Simulation summary

[PBEsol] ordered In0.5Ga0.5Se (R3m), two-dimensional (2D) nanosheet, number of layers: 1 (remark: doubtful): IP = 6.08 eV
[PBEsol] LuGa3 (Pm-3m), neutral Ga vacancy, 32-atom cell, Ga-rich (remark: doubtful): energy of formation = 1.20 eV
[PBE] lautite (AsCuS): calculated energy gap = 0.00 eV
[PBE] ordered In0.5Ga0.5AlO3 (Cm): calculated energy gap = 2.91 eV
[PBE] ordered Mg0.5Zn0.5O (P3m1), (11-20) slab, thickness t = 9.8 Å (remark: doubtful: it includes the strain energy of another functional's geometry): E_surf = 1.32 J/m²
[LDA] CrTa3Te8, two-dimensional (2D) nanosheet (remark: not the ground state): electronic density of states near the Fermi level (within about 0.4 eV) = 0.521 states/eV per atom, spin polarization P close to the Fermi level = 23.05 %, maximum local spin moment = 2.375 μ_B
[r2SCAN+D3(BJ)] ordered Al0.25Ga0.75As0.25P0.75 (R3m): volume per atom = 20.9 A^3/atom
[PBEsol] Cd2MgS3 (P3m1), phosphorus incorporated on the sulfur sublattice (next to 1 Cd and 3 Mg), 1 out of 12: calculated maximum gap around the Fermi energy = 1.258 eV, calculated HOMO-LUMO energy gap ΔE_HL = 0.000 eV